Simulation summary

With r²SCAN-D4//ωB97X-D3(BJ), we obtain for the gas-phase dissociative ionization e⁻ + HfCp2Me → HfCp2 + CH3⁺ + 2 e⁻ (remark: not checked against measurements; a ground state's spin is unsure) a thermochemical threshold energy at 0 K of 13.15 eV.
With r2SCAN, we obtain for a fluorine-for-oxygen substitution (FO) in α-Al2O3 (most stable geometry for each charge state) (remark: not checked against measurements) a transition level above valence band (+1/-1) of 6.78 eV, a pressure coefficient of the transition level's height above the valence band (+1/-1) of 18 meV/GPa and a pressure coefficient of the transition level's depth below the conduction band (+1/-1) of 31 meV/GPa.
With binary-encounter-Bethe (BEB) theory on Hartree-Fock orbitals with an ωB97M-V threshold, we obtain for gaseous RuOF3 (name: trifluorooxoruthenium) (remark: not checked against measurements; Hartree-Fock's electronic state may differ from DFT's) a total electron-impact ionization cross section at 12 eV of 0.0114 Å², a total electron-impact ionization cross section at 15 eV of 0.0874 Å², a total electron-impact ionization cross section at 20 eV of 0.730 Å², a total electron-impact ionization cross section at 30 eV of 3.05 Å², a total electron-impact ionization cross section at 50 eV of 5.69 Å² and a total electron-impact ionization cross section at 70 eV of 6.86 Å².
With r2SCAN, we obtain for an O atom (bonded to 2 Ga and 1 Zn; to 1 In, 1 Ga and 2 Zn without the defect; 3.60 Å from the defect) at an O vacancy (charge 0; the missing O was bonded to 1 In and 2 Ga; nearest metals In at 1.1 Å, Ga at 1.5 Å, Ga at 3.2 Å, Ga at 3.3 Å and Ga at 3.4 Å) in amorphous indium gallium zinc oxide with an atomic ratio of In:Ga:Zn = 1:4:1 (remark: not checked against measurements; a learned potential made the glass; includes a lasting rearrangement of the glass; with the core hole its sign may differ) an initial-state O 1s binding-energy shift (relative to its element's mean in the defect-free film) of 0.06 eV and an initial-state O 1s binding-energy shift (relative to the same atom without the defect) of -0.03 eV.
With LAK on r²SCAN geometries, we obtain for an O atom (neighbours Ga at 1.81 Å (which has 3 O), Zn at 1.97 Å (4 O), Zn at 1.99 Å (4 O); 2.62 Å from the defect) at an O vacancy (charge +1; the missing O was bonded to 2 Ga and 1 Zn; nearest metals Ga at 1.8 Å, Ga at 1.8 Å, Zn at 2.2 Å, Ga at 3.2 Å and In at 3.4 Å) in low-density a-InGaZnO4 (ρ = 5.24 g/cm³) (remark: a learned potential made the glass; this form is never the stable one in HSE06) a net s spin on the atom (in its PAW sphere) of 0.007 electrons and a net p spin on the atom (in its PAW sphere) of 0.069 electrons.
With r²SCAN+rVV10, we obtain for one Cu atom on free-standing monolayer 1H-WS2 with a vacancy of one W and three of its S neighbours (cut from the upper face) (remark: not checked against measurements; leaving the opening costs more) a barrier to pass through the sheet from where it lands (from above) of 0.07 eV and a barrier to pass through the sheet from where it lands (from below) of 0.00 eV.
With r²SCAN on HSE06 geometries, we obtain for N on O's site in hexagonal La2O3 [P-3m1] (charge 0, spin 1/2, on the O site with 6 La at a mean 2.73 Å, about D3d symmetry, nucleus: La with 7 O at 2.36 to 2.74 Å, 4.78 Å from the atom with the most spin, mean of 6 alike) a net spin on the atom (in its Voronoi cell) of 0.000 electrons.
Calculations on substitutional N on the O site plus added F near the a-SiO2/a-InGaZnO4 heterointerface (interface model 2) (d_int = 6.4 Å (in a-InGaZnO4, from interface #1)) with r2SCAN (remark: one site in one model; the glass itself may hold the carrier; a nearby site is lower; a lower state of another sort isn't counted; includes a wider rearrangement of the stack; an unsure charge correction; the same calculation in HSE06 missed its lab check) yield a transition level above valence band of amorphous InGaZnO4 (+4/+3) of 0.32 eV.
Calculations on TiCl4 adsorbate on the clean (111) surface of palladium (0.95 intact molecules per nm²) with r²SCAN+rVV10 yield a shortest bond from adsorbate Ti to surface Pd of 2.27 Å, a shortest bond from adsorbate Cl to surface Pd of 2.42 Å and a largest change in Ti-Cl bond length on adsorption of 0.265 Å.
Calculations on interstitial nickel (Ni_i) in cubic CoSi2 [#225] with r2SCAN (remark: not checked against measurements) yield a formation energy relative to that of Ni's most stable site (extreme Co-rich limit, where a native defect costs no energy) of 0.41 eV, a formation energy relative to that of Ni's most stable site (extreme Si-rich limit, where a native defect costs no energy) of 1.34 eV and a formation energy relative to that of Ni's most stable site (chemical potentials midway between their two extremes) of 0.88 eV.
With PBEsol ΔSCF on r²SCAN geometries, we obtain for a Ti atom (bonded to 2 O at 1.92 to 2.00 Å and 4 N at 2.10 to 2.29 Å; 0.6 Å outside the electrode's outer plane) in a stack of amorphous ZrO2 between TiN(001) electrodes with 5.2 more O per nm² (remark: atoms' shifts narrowly missed their lab check; one small model of the interface) a core-level Ti 2p3/2 binding energy (from the Fermi level, calibrated to one measured line) of 456.60 eV, a core-level Ti 2p binding-energy shift (relative to the mean line inside the electrode) of 1.07 eV, an initial-state part of the Ti 2p shift (relative to the mean line inside the electrode) of 1.03 eV and a final-state (screening) part of the Ti 2p shift (relative to the mean line inside the electrode) of 0.04 eV.
Calculations on the gas-phase dissociative ionization e⁻ + BH(OMe)2 → B(OMe)2⁺ + H + 2 e⁻ with r²SCAN-D4//ωB97X-D3(BJ) (remark: not checked against measurements) yield a thermochemical threshold energy at 0 K of 10.52 eV.
Calculations on the reaction Ru(EtCp)* + H* → Ru* + EtCpH* on Ru(10-11) (EtCpH: 1-ethylcyclopentadiene) with optB88-vdW//rev-vdW-DF2 (remark: this method puts whole depositions too far uphill) yield a reaction energy (each species adsorbed separately) of 0.67 eV.
With r2SCAN, we obtain for an isolated [100] wire in vacuum, 0.79 nm in diameter, of tetragonal Al3Ti [#139] (D022 structure, 12 atoms per repeat, as Al9Ti3) (remark: magnetic here, unlike the bulk, perhaps spuriously) a density of states at the Fermi level of 0.303 states/(eV atom).
With RPBE//r²SCAN+rVV10, we obtain for the reaction HCl(g) → HCl(surface, split or whole) on α-cristobalite SiO2(101) with 4.9 single silanols per nm², after adsorbing 3.7 HCl per nm² (1.63 nm² cell) (remark: not checked against measurements) a mean reaction energy (from zero up to this coverage) of -0.12 eV and a mean reaction energy (from 2.5 per nm² up to this coverage) of 0.03 eV.
With r²SCAN+rVV10, we obtain for the reaction [CH3O3S]* + HfCl4 → Cl* + [CH3O3S]HfCl3 at a full inhibitor layer of methanesulfonic acid (bound by MeSO3H + NH2* → CH3SO3* + NH3; 3.4 per nm²), less one molecule per cell, on amorphous Si3N4, surface groups: 4.3 NH2/nm² + 4.3 NH/nm² (slab cell with a surface area of 1.16 nm²) (remark: not checked against measurements; its edge-sharing tetrahedra may be unusually reactive; one patch of a glass that a learned potential made; the slab has a lower form) a transition-state energy (relative to the separated reactants) of 0.82 eV, an activation barrier (from the adsorbed state) of 2.01 eV, a reaction energy (from the separated reactants to the adsorbed products) of 0.38 eV and a reaction energy (from the separated reactants to the separated products) of 0.46 eV.
With r²SCAN+rVV10//rev-vdW-DF2, we obtain for β-WP2 (remark: not checked against measurements) a harmonic free energy of formation at 200 °C (from solid W and black phosphorus) of -0.396 eV/atom, a harmonic free energy of formation at 300 °C (from solid W and black phosphorus) of -0.391 eV/atom and a harmonic free energy of formation at 400 °C (from solid W and black phosphorus) of -0.385 eV/atom.
Calculations on an indium–oxygen divacancy (VIn–VO) in bixbyite In2O3 [#206] (charge 0, spin 1/2, on the In site with 6 O at a mean 2.19 Å, about C1 symmetry, nucleus: In with 6 O at 2.05 to 2.28 Å, 2.28 Å from the atom with the most spin) with HSE06 (remark: this charge is never the stable one; the isotropic part lacks core polarization) yield a principal ¹¹⁵In hyperfine value (smallest in size) of -51.3 MHz, a principal ¹¹⁵In hyperfine value (middle in size) of -52.5 MHz and a principal ¹¹⁵In hyperfine value (largest in size) of -58.2 MHz.
Calculations on the formation of the MoO⁺/Br⁻ ion pair in electron collisions with free MoOBr molecules with ωB97M-V//ωB97X-D3(BJ) (remark: not checked against measurements; a ground state's spin is unsure) yield a thermochemical threshold energy at 0 K of 8.34 eV.
Calculations on Sr2ZrO4 in the Ruddlesden-Popper structure ((001) film under -2% biaxial strain, Pbca) with PBEsol (remark: not checked against measurements) yield a strain energy relative to the stress-free cell of 19.0 meV per formula unit and a mean in-plane stress (positive if tensile) of -1.5 GPa.
With B2GP-PLYP-D3(BJ)//ωB97X-D3(BJ), we obtain for the gas-phase ion-pair formation e⁻ + NH2Cl → NHCl⁺ + H⁻ + e⁻ (remark: not checked against measurements; a ground state's spin is unsure) a thermochemical threshold energy at 0 K of 13.72 eV.
With B2GP-PLYP-D3(BJ)//ωB97X-D3(BJ), we obtain for the gas-phase dissociative electron attachment e⁻ + GeCl3(NEtMe) → GeCl3 + NEtMe⁻ (remark: not checked against measurements) a thermochemical threshold energy at 0 K of 2.57 eV.
With ωB97M-V//ωB97X-D3(BJ), we obtain for gaseous SiMe2(NHMe) (name: dimethyl(methylamido)silicon) (remark: not checked against measurements) a vertical ionization energy of 6.49 eV, an adiabatic ionization energy of 5.39 eV, a vertical electron affinity of 0.16 eV, an adiabatic electron affinity of 0.83 eV and an anion vertical detachment energy of 1.54 eV.
With PBEsol, we obtain for C segregated at the Σ3 (112)[1-10] symmetric tilt grain boundary in fcc Cu (Γ = 1/0.63 atoms/nm²) (remark: only its sign in r2SCAN was checked against measurements) a Rice-Wang change in the work of separation per solute atom (negative if embrittling) (solute at its most stable site on either fracture surface) of -0.13 eV.